rev-vdW-DF2 run on 1H-TaS2 monolayer, free-standing, with one top-side S point vacancy and one Sr atom (remark: the same calculation in r2SCAN+rVV10 missed its lab check) finished: energy relative to the free atom (at the transition state for passing through) = 1.32 eV, energy relative to bulk Sr (at the transition state for passing through) = 2.90 eV, energy relative to an adatom on the pristine sheet (at the transition state for passing through) = 6.06 eV